DFT results

Calculations on OH-terminated a-InGaZnO$_4$ (rearranged) after substitution of F for 5.2 OH per nm² (1.16 nm² cell) with r²SCAN+rVV10 (remark: from a provisional projection; one patch of a glass that a learned potential made) yield an average Zn-O back-bond ICOHP before surface modification (bonds that stay intact, surface Zn that receives 1 added F) of -1.56 eV and a mean ICOHP of the intact Zn–O back bonds after modification, for surface Zn bonded to 1 added F of -1.61 eV.